{"formula": "AlB3P2Sb2", "sg": "Cmm2", "xc": "PET-MAD-S 1.6 (machine-learned potential)", "G_Hill [GPa]": 68.22, "Hill-averaged Young's modulus [GPa]": 167.5, "polycrystalline Poisson's ratio ν (Hill average)": 0.227, "Vickers hardness (empirical model) [GPa]": 10.30, "longitudinal wave speed c_L in a polycrystal [km s⁻¹]": 6.563, "transverse sound velocity v_t of the polycrystalline aggregate [km s⁻¹]": 3.899}